First-principles data

Formula & Case & Method & Remark & Result \\
\hline
interstitial C near the interface of SiO2 on 4H-SiC(1-100) & 0.9 Å into the 4H-SiC from interface 1, bonded to 3 C at charge +2, bonded to 3 C + 1 Si at charge -4 & HISS & one site in one model; includes a wider rearrangement of the stack; the defect moves or rebonds away from this site; not converged with the cell's size; an unsure charge correction; the same calculation in HSE06 missed its lab check & U_eff (q = -1) -1.38 eV; U_eff (q = -2) 1.15 eV; U_eff (q = -3) 0.54 eV \\
extra H atom at an interstitial site near the amorphous Hf₀.₅Zr₀.₅O₂/amorphous SiO₂ interface & z = 1.3 Å into a-SiO₂ (z = 0 at interface 1), nearest bonded atoms 1 O at q = +1 and 1 Si at q = -1 & TASK & one site in one model; the H stays a proton, with its electrons on the stack's own atoms; its depth differs with its charge; the same calculation in HSE06 missed its lab check & U_eff (q = 0) -3.48 eV \\
O-site N in amorphous In-Zn mixed oxide ([In]:[Zn] = 1:1) & fourfold O site in the pristine host, with Zn at 1.97 Å and In at 2.17, 2.17 and 2.22 Å & DFT-HSE06 & a learned potential made the glass; not checked against measurements, and a related check on crystals missed; a single hole may be bound too weakly; one site in one model & effective U of the defect -0.31 eV \\
N on O's site in amorphous In-Ga-Zn oxide (In:Ga:Zn = 4:1:1) & at an O site originally bonded to In at 2.08 Å, In at 2.12 Å, In at 2.13 Å & DFT-HSE06 & a learned potential made the glass; not checked against measurements, and a related check on crystals missed; a single hole may be bound too weakly; one site in one model & effective U of the defect 1.11 eV \\
O-site N in amorphous In-Zn mixed oxide ([In]:[Zn] = 1:3) & O site with initial bond lengths O–Zn = 1.93, 1.96, 2.19 Å and O–In = 2.17 Å & DD-PBE0 & a learned potential made the glass; not checked against measurements, and a related check on crystals missed; a single hole may be bound too weakly; one site in one model & effective U of the defect -0.23 eV \\
single N-for-O substitution in amorphous-phase InGaZnO₄ & original O-site coordination: 1 Ga + 2 In at 1.82, 2.10 and 2.11 Å, respectively & DFT-r2SCAN & a learned potential made the glass; not checked against measurements, and a related check on crystals missed; a single hole may be bound too weakly; one site in one model; in a larger cell the conduction band may take its electrons & effective U of the defect 1.41 eV \\
near-interface hydrogen interstitial in SiO₂/Si(001) model 3 & 8.3 Å into the Si from interface 1, bonded to 2 Si at charge +1, bonded to 1 Si at charge -1 & HISS & one site in one model; the same calculation in HSE06 missed its lab check & U_eff (q = 0) -0.18 eV \\
threefold-coordinated Si atom bonded to two Si and one O, close to the interface of ZrO₂/SiO₂ on Si(001) & top interface SiO₂/Si(001), no. 1, 0.6 Å on the Si side & HISS & one site in one model; the same calculation in HSE06 failed its lab check & U_eff (q = 0) 1.18 eV \\
an N vacancy near the interface of Si3N4 on Si(111) & 5.1 Å into the amorphous Si3N4 from interface 2, at a site bonded to 3 Si & TASK & one site in one model; not converged with the cell's size; the same calculation in HSE06 missed its lab check & U_eff (q = 0) -1.26 eV \\
an interstitial O2 molecule in amorphous In-Ga-Zn oxide (In:Ga:Zn = 1:3:6) & mean over sites beside voids & HISS & a learned potential made the glass; not checked against measurements, and a related check on crystals missed & effective U of the defect 0.04 eV \\
interstitial O in amorphous In-Zn oxide (In:Zn = 5:1) & at a site where it rests at charge 0 as a peroxide ion, with O bonded to In at 2.31 Å, In at 2.36 Å, In at 2.42 Å, and O bonded to Zn at 2.06 Å, In at 2.20 Å, In at 2.39 Å & DD-PBE0 & a learned potential made the glass; not checked against measurements, and a related check on crystals missed; a single hole may be bound too weakly; one site in one model; a lower form of another sort isn't counted & effective U of the defect -1.29 eV \\
self-trapped holes (a peroxide at charge +2) in amorphous In-Ga oxide (In:Ga = 1:5) & on atoms within a few Å of an O site at the top of the valence band, originally bonded to Ga at 1.82 Å, Ga at 2.07 Å, In at 2.08 Å & DFT-r2SCAN & a learned potential made the glass; not checked against measurements, and a related check on crystals missed; a single hole may be bound too weakly; one site in one model; a lower form of another sort isn't counted; the holes would rather be in the valence band & effective U of the defect 0.24 eV \\
(O₂)_i in amorphous In–Ga–Zn–O (In:Ga:Zn = 3:1:1) & site: beside a void, form at q = 0: triplet O₂, metal bonds: none on either O & HSE06 (relaxed in HSE06) & a learned potential made the glass; not checked against measurements, and a related check on crystals missed; one site in one model & effective U of the defect 0.51 eV \\
N_O defect in a-In-Ga-Zn-O with a cation ratio of In:Ga:Zn = 10:1:1 & O site, first-shell In at 2.11, 2.18, 2.20 and 2.44 Å in the undefected cell & HISS & a learned potential made the glass; not checked against measurements, and a related check on crystals missed; a single hole may be bound too weakly; one site in one model & effective U of the defect -0.26 eV \\
peroxide state of self-trapped holes (charge +2) in amorphous Ga-Zn oxide with cation ratio Ga:Zn = 1:2 & in a few-Å radius around an O site at the VB edge, original nearest neighbors Zn 1.81 Å, Zn 1.89 Å, Zn 1.89 Å & DFT-HSE06 & a learned potential made the glass; not checked against measurements, and a related check on crystals missed; a single hole may be bound too weakly; one site in one model; includes a lasting rearrangement of the glass; a lower form of another sort isn't counted & effective U of the defect -0.99 eV \\
near-interfacial oxygen vacancy in the Al₂O₃/GaN(0001) system & 3.1 Å from the Ga-face GaN (0001) interface (interface 1) into the amorphous Al₂O₃, bonded to 3 Al & HISS & one site in one model; not converged with the cell's size; a lower structure may be missing; the same calculation in HSE06 missed its lab check & U_eff (q = +1) -0.27 eV \\